TlSe-type InKS2(101) surface (I4/mcm, no. 140), film 12.6 angstroms in thickness / r2SCAN+SOC / γ_surf: 0.5 J m⁻²
Al5NAs4(010) surface (Cm, no. 8), film 7.7 angstroms in thickness / HISS (remark: doubtful: it includes the strain energy of another functional's geometry) / γ_surf: 0.7 J m⁻²